PBEsol run on Rh_3 on α-cristobalite SiO2(101) with 4.9 F/nm², unreacted with the surface (remark: the same calculation in r2SCAN+rVV10 missed its lab check; rests on an intact structure that is metastable against reacting with the surface; the flat form isn't level) finished: energy of the heaped or upright form less the flat-lying form = 0.32 eV
RPBE run on In_4 cluster on the clean Ta-terminated θ-TaN(0001) surface, unreacted with the surface (remark: the same calculation in r2SCAN+rVV10 missed its lab check; a larger cell may hold a lower, longer shape) finished: energy of the heaped or upright form less the flat-lying form = 1.10 eV
RPBE run on 5-atom Cu cluster on TiN(111), with a full layer of O in the places of the next N, and H on one O in three, unreacted with the surface (remark: the same calculation in r2SCAN+rVV10 missed its lab check; an idealized termination; the flat form isn't level) finished: energy of the heaped or upright form less the flat-lying form = -0.65 eV
r2SCAN+rVV10 run on a 5-atom Co cluster on Ru(0001), unreacted with the surface (remark: this method missed its lab check) finished: energy of the heaped or upright form less the flat-lying form = 1.23 eV
r2SCAN+rVV10 run on Sb_3 cluster on 1L-MoS2, unreacted with the surface (remark: this method missed its lab check) finished: energy of the heaped or upright form less the flat-lying form = 1.20 eV
PBEsol run on Ir_6 cluster on the clean α-Al2O3(0001) surface, unreacted with the surface (remark: the same calculation in r2SCAN+rVV10 missed its lab check; the flat form isn't level) finished: energy of the heaped or upright form less the flat-lying form = -0.08 eV
rev-vdW-DF2 run on a 5-atom Pt cluster on Si(111), with one CH3 on each top Si atom, unreacted with the surface (remark: the same calculation in r2SCAN+rVV10 missed its lab check; a larger cell may hold a lower, longer shape; rests on an intact structure that is metastable against reacting with the surface; the flat form may be barely stable, or a saddle) finished: energy of the heaped or upright form less the flat-lying form = -0.69 eV
RPA@PBEsol//r2SCAN+rVV10 run on Ag_6 cluster on 1L-WS2, unreacted with the surface (remark: the flat form isn't level; not checked against measurements; its convergence wasn't tested) finished: energy of the heaped or upright form less the flat-lying form = -0.15 eV
PBEsol run on Ag6/Cu(111), unreacted with the surface (remark: the same calculation in r2SCAN+rVV10 missed its lab check; a larger cell may hold a lower, longer shape) finished: energy of the heaped or upright form less the flat-lying form = 0.37 eV
PBEsol run on cluster of 2 Au atoms on the bare TaC(100) surface, unreacted with the surface (remark: the same calculation in r2SCAN+rVV10 missed its lab check) finished: energy of the heaped or upright form less the flat-lying form = 0.43 eV
rev-vdW-DF2 run on cluster of 5 W atoms on the bare MgO(100) surface, unreacted with the surface (remark: the same calculation in r2SCAN+rVV10 missed its lab check; the flat form isn't level) finished: energy of the heaped or upright form less the flat-lying form = -2.32 eV
r2SCAN+rVV10 run on Mg_5 cluster on 1L-WSe2, unreacted with the surface (remark: this method missed its lab check) finished: energy of the heaped or upright form less the flat-lying form = 0.22 eV